O on C's site with added H near the interface of SiO2 on 4H-SiC(11-20), 2.5 Å into the 4H-SiC from interface 1 by hybrid DFT (HSE06) (remark: one site in one model; one charge is only metastable; includes a wider rearrangement of the stack; this method missed its lab check) → ε(+2/+1) − E_VBM, 4H-SiC -0.24 eV